Within r²SCAN on r²SCAN+rVV10 geometries, a surface Rh atom (bonded to 9 Rh, and to Cl of the adsorbate; level with the adsorbate-free surface's top heavy atom; one of 4 alike) beside reacted SiMe2Cl2 (split into C2H6ClSi (on Rh) and Cl (on Rh)) on adsorbate-free Rh(111) (coverage 1.01 per nm²) (remark: other products may be lower) is found to have a ground-state Bader charge of Rh of 0.06 e, a final-state Bader charge of Rh, including the core-hole charge of -0.06 e and a full span of initial-state Rh 3d5/2 XPS shifts within the set of like atoms (highest − lowest) of 0.14 eV.